We ran DD-PBE0 on HSE06 geometries on the (Sc_{Al}–Si_{Al}) defect complex in wurtzite AlN (charge 0, spin 1/2, about C1 symmetry, nucleus: Al with 4 N at 1.90 to 1.94 Å, 2.94 Å from the atom with the most spin) and found that its ²⁷Al CQ is -2.75 MHz and its local spin population from Voronoi analysis is 0.157 electrons.